Sr4BiNTe (I4mm)
functional: strained cells' levels (r²SCAN, without spin-orbit coupling)
hole deformation potential Ξ_h: 1.6 eV

SrGa2O4 (P21/c)
functional: r²SCANh
formation energy from the elements: -2.48 eV/atom

Bi2Sn2Se5 (P-3m1)
functional: r²SCAN+rVV10
compression modulus: 39 GPa

Y3GeN2 (P63/mmc), (10-10) surface
functional: DFT (r2SCAN)
E_surf: 1.13 J/m2

K2HgSnSe4 (I-42m)
functional: DFT (r2SCAN)
net magnetization: 0.00 μB per atom

Fe3Ni2 (P4/mmm)
functional: r²SCAN+DMFT at 600 K with a fixed double counting, paramagnetic, with an assumed rate for phonons
electrical resistivity at 600 K from dynamical mean-field theory: 74 μΩ cm
S(600 K) from paramagnetic DMFT: -3 μV/K

Zr3GeO8 (I-42m)
functional: DFT (r2SCAN)
compression modulus: 218 GPa

monoclinic BiMnO3 (C2/c)
functional: r²SCAN+U
remark: without scattering by spins
lattice thermal conductivity along the a axis at 300 K from the Boltzmann transport equation with r2SCAN+U: 2.82 W/mK
lattice thermal conductivity along the b axis at 300 K (BTE, r2SCAN+U): 2.31 W/mK
c-axis lattice thermal conductivity at 300 K from the Boltzmann transport equation with r2SCAN+U: 2.41 W/mK
lattice thermal conductivity along the most conductive direction at 300 K (BTE, r2SCAN+U): 3.00 W/mK
orientation-averaged κ_ph at 300 K with all elements monoisotopic (Boltzmann transport, r2SCAN with a Hubbard U correction): 2.56 W/mK